Simulation summary

ordered In0.6Ga0.4As0.6Sb0.4 in I-4m2, -0.8% [100] uniaxial strain by hybrid DFT (HSE06) -> calculated lowest direct band-gap energy E_dir 0.245 eV
Al2 C1 S1 in R-3m by r²SCAN-L -> atomic volume 12 Å³/atom
NaUS4 in R-3m by DFT-PBEsol -> bulk elastic modulus 41 GPa
ordered CdW0.5Mo0.5N2 in P-6m2 by revTPSS -> calculated bandgap 0.0 eV